{"compound": "Ga3Ir(NO2)4(NO3)16", "space_group": "P1", "method": "r²SCAN+rVV10", "formation enthalpy [eV per atom]": -0.4}
{"compound": "CuAu-ordered InGaP₂", "method": "HSEsol", "formation enthalpy [eV per atom]": -0.4}
{"compound": "Sr₃In₂UO₉", "space_group": "P2₁/c", "method": "r2SCAN", "net magnetic moment μ [μB per atom]": 0.0}
{"compound": "Rb3BiBr6", "space_group": "Pnma", "method": "r²SCAN+rVV10", "formation enthalpy [eV per atom]": -1.6}
{"compound": "Ni₁₁Ge₂Se₄", "space_group": "P4̄m2", "method": "r²SCAN+rVV10", "atomic volume [A^3/atom]": 14}
{"compound": "AgAuO2", "space_group": "P21/c", "method": "r2SCAN", "formation enthalpy [eV per atom]": -0.2}
{"compound": "Mo₂AlC MAX phase", "space_group": "P6₃/mmc", "system": "interstitial P", "method": "r2SCAN", "E_bind (single P interstitial) [eV]": -2.20, "volume change on inserting one P atom [Å3]": 19.4, "change in the cell's net magnetic moment due to a single phosphorus interstitial [Bohr magnetons]": 0.00}
{"compound": "Ca₇HgSi₈Te₈O₄₈", "space_group": "P312", "method": "r²SCANh", "atomic volume [A^3/atom]": 12}
{"compound": "(011̄1)-oriented SbTe₂ surface", "space_group": "P3̄m1", "method": "r²SCAN+D4", "surface energy [J/m2]": 0.2}
{"compound": "Cu2ZnSiSeS3", "space_group": "Cm", "method": "r²SCAN+rVV10", "minimum site-exchange energy of two unlike atoms [eV]": 0.22}
{"compound": "Ag₂BeSnTe₄", "space_group": "I4̄2m", "method": "r²SCANh", "calculated minimum vertical gap between the valence and conduction bands [eV]": 0.39, "theoretical density [g/cc]": 5.87, "formation energy ΔE_cp relative to the most competing phases [meV/atom]": 29}
{"compound": "(213̄0)-oriented U₂Al surface", "space_group": "P6/mmm", "method": "r2SCAN", "electron work function [eV]": 3.5}
{"compound": "(017)-oriented La₃Ni₄P₄ surface", "space_group": "Immm", "system": "spin-unpolarized", "method": "r2SCAN", "surface energy [J/m2]": 1.0}
{"compound": "Li₂MgZrO₄", "space_group": "I4̄m2", "method": "r²SCAN+rVV10", "atomic volume [A^3/atom]": 10}
{"compound": "Y3Si2", "space_group": "P4/mbm", "method": "LDA", "net magnetic moment μ [μB per atom]": 0.0}
{"compound": "L21 Ru₂NbAl", "method": "r2SCAN", "bulk modulus [GPa]": 249}